Q: What does RPBE give for Ta_1 on Nb(100) (remark: the same calculation in r2SCAN+rVV10 missed its lab check on barriers)?
A: The lowest hopping diffusion barrier is 0.925 eV.

Q: What does r2SCAN+rVV10 give for a Pd adatom on bare TiC(100) (remark: this method missed its lab check on barriers)?
A: The lowest hopping diffusion barrier is 0.253 eV.